Simulation summary

[PBE] InSc₃N₄ (space group P4̄3m, cubic), -0.5% biaxial strain in the (111) plane: strain energy per atom = 0.631 meV per atom, mean in-plane stress (negative in compression) = -1.220 GPa
[PET-OMat-S (machine-learned potential)] AlInN₂ (space group P3m1, trigonal), -2% biaxial strain in the (11-20) plane: strain energy per atom = 10.05 meV per atom, mean in-plane stress (negative in compression) = -6.013 GPa
[PBEsol] rhombohedral BaTiO3 (space group R3m), -4.5% uniaxial strain along [0001], other dimensions held: strain energy per atom = 23.88 meV per atom, uniaxial normal stress (compression negative) = -14.13 GPa
[PBE] tetragonal zirconia, -3.6% biaxial strain in the (110) plane, other dimensions held: strain energy per atom = 43.63 meV per atom, mean in-plane stress (negative in compression) = -18.14 GPa
[PBEsol] A15 Nb3Al (space group Pm-3n), -0.5% biaxial strain in the (110) plane (remark: doubtful): strain energy per atom = -1.357 meV per atom
[r2SCAN+rVV10] W2Mo2Se7Te (space group Cm), +1.5% biaxial strain in the (100) plane, other dimensions held: strain energy per atom = 6.477 meV per atom, mean in-plane stress (negative in compression) = 3.161 GPa
[Stillinger-Weber (force field)] Zn5S3Te2 (space group R3m), -3% uniaxial strain along [11-20], other dimensions held: strain energy per atom = 13.59 meV per atom, uniaxial normal stress (compression negative) = -6.470 GPa
[PET-OMAD-S (machine-learned potential)] In5PSb4 (space group R3m), -2.25% uniaxial strain along [0001], other dimensions held: strain energy per atom = 4.421 meV per atom, uniaxial normal stress (compression negative) = -1.902 GPa
[MACE-MPA-0 (machine-learned potential)] SnGeSiSe₆ (space group P2, monoclinic), +1.6% biaxial strain in the (100) plane: strain energy per atom = 2.296 meV per atom, mean in-plane stress (negative in compression) = 0.585 GPa
[RPBE] AlScN₂ (space group P4/mmm, tetragonal), -1% uniaxial strain along [100]: strain energy per atom = 1.396 meV per atom, uniaxial normal stress (compression negative) = -4.096 GPa
[r2SCAN] hafnium disulfide, isolated sheet, +1.5% biaxial strain in its plane: strain energy per atom = 4.565 meV per atom, mean normal membrane stress (tension positive) = 1.481 N/m
[r2SCAN+D3(BJ)] tausonite (strontium titanate), +3% uniaxial strain along [001]: strain energy per atom = 9.369 meV per atom, uniaxial normal stress (compression negative) = 8.139 GPa